Task: estimate the r2SCAN result for a free-standing 1.5 nm diameter [0001] nanowire of Os (P63/mmc) (54 atoms per repeat, 300 K, current along the wire) (remark: not checked against measurements; magnetic here, unlike the bulk, perhaps spuriously; functionals differ widely on its moments; the k-mesh may miscount a channel).
Answer: Sharvin conductance at a Fermi-level offset of -0.2 eV 20.2 G₀, Sharvin conductance at a Fermi-level offset of -0.1 eV 19.0 G₀, Sharvin conductance at a Fermi-level offset of +0.1 eV 22.3 G₀ and Sharvin conductance at a Fermi-level offset of +0.2 eV 23.5 G₀

Task: estimate the PBEsol + non-self-consistent spin-orbit coupling on rescaled r²SCAN geometries result for an isolated [111] nanowire with a diameter of 1.33 nm, made of IrAl (Pm-3m) (periodic Al27Ir27 cell of 54 atoms, current parallel to the wire, at 300 K) (remark: not checked against measurements; functionals differ widely on its moments; its moments gain little, and may vanish with more k-points; the k-mesh may miscount a channel).
Answer: Sharvin conductance at a Fermi-level offset of -0.2 eV 6.24 G₀, Sharvin conductance at a Fermi-level offset of -0.1 eV 5.78 G₀, Sharvin conductance at a Fermi-level offset of +0.1 eV 5.44 G₀ and Sharvin conductance at a Fermi-level offset of +0.2 eV 4.37 G₀

Q: What does PBEsol on rescaled r²SCAN geometries give for an isolated [100] nanowire with a diameter of 0.81 nm, made of ruthenium monosilicide (Pm-3m) (periodic Ru6Si6 cell of 12 atoms, current parallel to the wire, at 300 K) (remark: not checked against measurements; functionals differ widely on its moments; its moments gain little, and may vanish with more k-points)?
A: The conductance in the ballistic limit is 6.14 G₀, the ballistic conductance per unit cross-sectional area is 0.935 ×10¹⁵ S/m², the ballistic conductance per unit area normalised by its bulk value is 2.06 and the ratio of electrical conductivity to that of the bulk for a common constant relaxation time is 0.782.

Q: What does r2SCAN give for an isolated [110] nanowire with a diameter of 0.47 nm, made of titanium aluminide (P4/mmm) (indices of the four-atom cell, 3 atoms per repeat, as Al2Ti, 300 K, current along the wire) (remark: not checked against measurements; the relaxation wasn't fully converged; magnetic here, unlike the bulk, perhaps spuriously; another spin state competes)?
A: The Sharvin conductance at a Fermi-level offset of -0.2 eV is 2.49 G₀, the Sharvin conductance at a Fermi-level offset of -0.1 eV is 2.49 G₀, the Sharvin conductance at a Fermi-level offset of +0.1 eV is 2.06 G₀ and the Sharvin conductance at a Fermi-level offset of +0.2 eV is 2.64 G₀.